First-principles data

crystal, symmetry, method, magnetic moment per atom [Bohr magnetons per atom]
cubic RhPdBe2, Fm-3m, DFT-r2SCAN, 0.00
BaCdO2, Cmc21, DFT-r2SCAN, 0.00
AgCuZrS3, Pmma, DFT-HSE06, 0.00
orthorhombic NaSn5, Pmmm, DFT-r2SCAN, 0.00
orthorhombic NaPd3H4, Cmmm, DFT-r2SCAN, 0.00
Ge2ICl7, R3, rev-vdW-DF2, 0.00
hexagonal CsLaHg4, P6/mmm, DFT-r2SCAN, 0.00
monoclinic NbO2(ClO2), C2, r2SCAN+rVV10, 0.00
Li2IrSn, F-43m, DFT-r2SCAN, 0.00
monoclinic BaNb2O3N2, C2/m, r2SCAN+rVV10, 0.00
monoclinic lithium borohydride, Cc, DFT-r2SCAN, 0.00
orthorhombic LuNiCd7, Cmcm, DFT-r2SCAN, 0.00